| Formula | Case | Theory | Result |
|---|---|---|---|
| protonolysis reaction GeH₃F(g) + HF(g) → GeH₂F₂(g) + H₂(g) | - | ωB97X-D3(BJ) | length of the newly formed Ge–F bond in the first product 1.73 Å; BO_Mayer(Ge–F) of the new bond in product 1 0.97; Hirshfeld charge q(Ge) in the first product 0.55 e; length of the new H-H bond in the second product 0.76 Å; MBO of the newly formed H–H bond in the second product 1.00 |
| gaseous GeF(hmds)⁻ | doublet, anion of: (bis(trimethylsilyl)amido)fluorogermanium | ωB97X-D3(BJ) | r(Ge-F) 1.863 Å; r(Ge-N) 1.983 Å; F–Ge–N interatomic angle 94 ° |